First-principles data

Crystal & Theory & Remark & Result \\
\hline
P42/mnm tin dioxide (100)/P213 ruthenium monosilicide (110) heterojunction & r2SCAN+rVV10 with HSE06 band edges & - & hole barrier from SnO2 into RuSi -2.82 eV; electron barrier from RuSi into SnO2 -0.667 eV \\
P63/mmc Os(10-11) on 6H SiC(10-10) & r2SCAN+rVV10 & - & shortest film–substrate distance 1.97 angstrom; interface dipole barrier 0.342 eV \\
I-42d CuInS2(110) on Fm-3m LaN(100) & r2SCAN+rVV10 with HSE06 band edges & - & hole barrier from CuInS2 into LaN 0.215 eV; electron barrier from LaN into CuInS2 0.761 eV \\
P63/mmc Zr2InN(0001)/Pnma strontium stannate (001) interface & r2SCAN+rVV10 with HSE06 band edges & this method failed a lab check: a barrier's change between two metals on one substrate & n-SBH -0.420 eV; p-SBH 3.99 eV \\
indium monoselenide/CdPSe3 heterobilayer & r2SCAN+rVV10 with HSE06 band edges & - & electron barrier from CdPSe3 into InSe -0.203 eV \\
Si0.9375Ge0.0625/Si on Si0.625Ge0.375(001) & HSE06 + SOC & - & electron barrier from Si0.9375Ge0.0625 into Si -0.0460 eV; hole barrier from Si0.9375Ge0.0625 into Si 0.0287 eV; computed Eg(Si0.9375Ge0.0625) 0.892 eV; computed Eg(Si) 0.875 eV \\
Zr-terminated calcium zirconate (010) (orthorhombic perovskite structure)–tantalum(110) interface & r2SCAN+rVV10 & - & interfacial distance 2.08 angstrom \\
Pna21 cadmium diphosphide (100) with a F-43m aluminum phosphide (110) overlayer & r2SCAN+rVV10 & - & work of separation W_sep 1.13 J m-2; shortest film–substrate distance 2.44 angstrom; interface dipole barrier 0.810 eV \\